Calculated properties

Compound  System  Theory  Remark  Infrared intensity (per cell, field normal to the surface) [km/mol]
α-cristobalite SiO2(101) surface with 4.9 single silanol groups per nm²  band of the umbrella of CH3 bonded to Al (one mode per cell) at the reacting site after the step O-SiMe3* + AlMe2(OiPr) → O-AlMe(OiPr)* + SiMe4 (earlier: SiMe3(NMe2) binds at O-H and loses NMe2 as HNMe2), A_cell = 1.6 nm²  r²SCAN+rVV10  not checked against measurements; the product may have lower forms  18